Simulation summary

TiBr4 adsorbed on Si-terminated C54-TiSi2(111) by rev-vdW-DF2 (remark: some starts fell apart, so it may be short-lived) => vibrational zero-point energy change accompanying adsorption 0 eV, Bader net charge Q_ads -0.55 e, work function shift on adsorption at 1 adsorbate per 1.36 nm² 0.52 eV, maximum harmonic vibrational wavenumber of the adsorbate 298 1/cm
(CH3)3CNH2 adsorbed on the Cu(111) surface by rev-vdW-DF2 => vibrational zero-point energy change accompanying adsorption 0.04 eV, Bader net charge Q_ads 0.08 e, work function shift on adsorption at 1 adsorbate per 0.9 nm² -1.25 eV, maximum harmonic vibrational wavenumber of the adsorbate 3358 1/cm
N2H4 adsorbed on the Rh(211) surface by rev-vdW-DF2 => vibrational zero-point energy change accompanying adsorption 0.08 eV, Bader net charge Q_ads 0.24 e, work function shift on adsorption at 1 adsorbate per 1.07 nm² -1.40 eV, maximum harmonic vibrational wavenumber of the adsorbate 3419 1/cm
Si(CH3)3(OC(CH3)(CHC(CH3)(O))) on Ru(0001) by rev-vdW-DF2 => vibrational zero-point energy change accompanying adsorption -0.04 eV, Bader net charge Q_ads -0.68 e, work function shift on adsorption at 1 adsorbate per 1.59 nm² -1.06 eV, maximum harmonic vibrational wavenumber of the adsorbate 3033 1/cm
adsorbed SiF3I on the Si-terminated (011) facet of IrSi (axes chosen so that b < a < c) by rev-vdW-DF2 => vibrational zero-point energy change accompanying adsorption 0.02 eV, Bader net charge Q_ads 0.00 e, work function shift on adsorption at 1 adsorbate per 1.57 nm² -0.06 eV, maximum harmonic vibrational wavenumber of the adsorbate 944 1/cm
MoOF4 adsorbed on Mo(110) by rev-vdW-DF2 => vibrational zero-point energy change accompanying adsorption -0.01 eV, Bader net charge Q_ads -2.01 e, work function shift on adsorption at 1 adsorbate per 1.12 nm² 0.43 eV, maximum harmonic vibrational wavenumber of the adsorbate 607 1/cm
AlH2F adsorbed on RhAl(110) exposing both Al and Rh atoms by rev-vdW-DF2 => vibrational zero-point energy change accompanying adsorption 0.01 eV, Bader net charge Q_ads 0.68 e, work function shift on adsorption at 1 adsorbate per 1.01 nm² 0.26 eV, maximum harmonic vibrational wavenumber of the adsorbate 1754 1/cm
HCHO/TaSi2(10-12) (Si-terminated) by rev-vdW-DF2 (remark: the surface itself rearranges) => vibrational zero-point energy change accompanying adsorption 0.11 eV, Bader net charge Q_ads -1.22 e, work function shift on adsorption at 1 adsorbate per 1.53 nm² -0.26 eV, maximum harmonic vibrational wavenumber of the adsorbate 2982 1/cm